First-principles data

Formula  Symmetry  Case  Theory  Remark  Result
Sn₂GeSi₂  C2/m  -  r²SCAN  -  formation energy 0.10 eV atom⁻¹
ScPoBr  Pmmn  -  rVV10  -  lowest optical-branch frequency at the BZ center (negative for an imaginary mode) 40.15 cm-1
WN2  Fd-3m  As substituting for N, 1 in 16  HSE06  -  calculated max. energy gap near E_F 0.429 eV; calculated energy gap between occupied and unoccupied states 0.429 eV
CoCl₃  P3̄1m  atomically thin sheet, N = 2 layers  HISS  -  calculated smallest direct gap 4.065 eV
Zn₅S₂Se₃  Cm  -  r²SCAN  -  cell parameter a 6.800 Å; cell length b 19.64 Å; c-axis length 3.927 Å
GeS2  I-42d  Na substituting for Ge, 1 in 10  HSE06  doubtful: it includes the strain energy of another functional's geometry  substitution energy E_sub 1.86 eV
TaMoN  P4/nmm  scandium dopant on a tantalum site, 1 in every 8 substituted  r²SCAN  -  cell parameter a 3.087 Å; c-axis length 7.794 Å; mean distance between the dopant and its 5 nearest neighbours 2.232 Å; volume change per atom 0.389 %
CrB-type YSi  Cmcm  indium dopant on a silicon site, 1 in every 16 substituted  LDA  doubtful: it includes the strain energy of another functional's geometry  substitution energy E_sub 1.06 eV